{"formula": "ordered Nb2CSi0.5Sn0.5", "sg": "P-6m2", "xc": "LDA", "D(E) averaged from about 0.4 eV below to about 0.4 eV above EF [states/eV per atom]": 0.484}
{"formula": "ordered Sn0.3Ge0.1Si0.6", "sg": "R3m", "case": "In substituting for Sn (site 2 of 3), 1 in 12", "xc": "HSE06", "remark": "doubtful", "total spin moment per cell [μ_B]": 0.000, "maximum spin magnetic moment on a single atom [μ_B]": 0.000}
{"formula": "L10 AuCu", "sg": "P4/mmm", "case": "In substituting for Au, 1 in 16", "xc": "r2SCAN+D3(BJ)+SOC", "remark": "doubtful: it includes the strain energy of another functional's geometry", "substitution energy E_sub [eV]": 0.04}
{"formula": "Ba2SrWO6", "sg": "C2/m", "case": "Se substituting for O (5-fold site), 1 in 24", "xc": "r2SCAN", "substitution energy E_sub [eV]": 3.74}
{"formula": "Sc3Ir6AlGa20", "sg": "C2", "xc": "r2SCAN-L", "D(E) averaged from about 0.4 eV below to about 0.4 eV above EF [states/eV per atom]": 0.423}
{"formula": "Pt12AgZn3", "sg": "P4/mmm", "case": "neutral missing Zn atom (site 2 of 2), 32-atom cell, from the pure elements", "xc": "r2SCAN+SOC", "remark": "doubtful: it includes the strain energy of another functional's geometry", "defect formation energy [eV]": 2.05}
{"formula": "Cu9ZnGa2", "sg": "P4/mmm", "case": "neutral missing Zn atom, 48-atom cell, from the pure elements", "xc": "LDA", "remark": "doubtful: it includes the strain energy of another functional's geometry", "defect formation energy [eV]": 1.71}
{"formula": "SrPd2Bi", "sg": "R-3m", "case": "Mg substituting for Bi, 1 in 8", "xc": "r2SCAN+SOC", "substitution energy E_sub [eV]": -0.09}
{"formula": "Ta2Pt4Ni3", "sg": "C2/m", "xc": "EAM (force field)", "remark": "without LO-TO splitting", "ω_max(Γ) [cm-1]": 224}
{"formula": "NbRhAl2", "case": "thin film exposing the (110) face, about 8 Å thick (on the ordered crystal's own axes)", "xc": "PBEsol", "work function [eV]": 4.42}
{"formula": "ordered Sn0.2Ge0.8S0.2Te0.4Se0.4", "sg": "Pm", "xc": "PET-OMat-S (machine-learned potential)", "remark": "doubtful", "enthalpy of mixing ΔH_mix from the R3m end members SnGe4SSe4 and SnGe4STe4 [meV atom⁻¹]": 9.467}
{"formula": "Hf5NbB4", "sg": "P4/m", "xc": "PET-OMat-S (machine-learned potential)", "incompressibility [GPa]": 166}
{"formula": "Ti2Bi (100) surface", "sg": "I4/mmm", "case": "6.1 Å film", "xc": "BEEF-vdW", "work function [eV]": 4.15}
{"formula": "ordered Sc0.6In0.2Ga0.2N (010) surface", "sg": "Imm2", "case": "9.0 Å film", "xc": "LDA", "IP [eV]": 4.23}
{"formula": "LaPd4Sn6 (001) surface", "sg": "I-42m", "case": "5.0 Å film", "xc": "HSE06", "remark": "doubtful", "D(E) averaged from about 0.2 eV below to about 0.2 eV above EF [states/eV per atom]": 0.391}
{"formula": "Ta2VO6", "sg": "P4_2/mnm", "xc": "PBEsol+SOC", "remark": "not the ground state", "net magnetization [μB/atom]": 0.33}